orthorhombic palladium monogermanide, (010) biaxial strain, ε = -2%; DFT-PBE; electronic DOS in a window of about ±0.2 eV centered on the Fermi energy 0.267 states/eV per atom
WTaSSe3 [P3m1]; r2SCAN+rVV10; electronic DOS in a window of about ±0.2 eV centered on the Fermi energy 0.404 states/eV per atom
BaPbO2S [P4/mmm], at 3 GPa; DFT-PBE; lattice parameter a 4.380 angstrom; unit cell dimension c 5.140 angstrom; density 6.880 g/cc; nearest-neighbor distance averaged over all atoms 2.448 angstrom; min. Pb–1NN distance 2.190 angstrom; maximum first-shell bond length around lead 2.190 angstrom
ordered Hf0.25Zr0.75O2 [I-42m]; DFT-r2SCAN (remark: doubtful); harmonic mean of the directional hole effective masses 1.538 m₀
Nb2Mo2Se5Te3 [Pm], -1.6% uniaxial strain along [001]; PBE+D3(BJ); atomic volume 21.8 Å^3/atom
In2NSe [R-3m]; PW91; ΔHf -0.01 eV per atom
TiLaO2S [P4/mmm], P = 4 GPa; DFT-PBE; atomic volume 14.9 Å^3/atom
Fe2OSe [P4/mmm]; PBE+D2 (remark: not the ground state); ΔHf -0.46 eV per atom